DFT results

orthorhombic Ba1 Ga2 In1 Si1 (Fmm2); PET-OMat-S (machine-learned potential); mixing energy relative to BaGa3In and BaSi3In in the I4mm structure: 1.751 meV atom⁻¹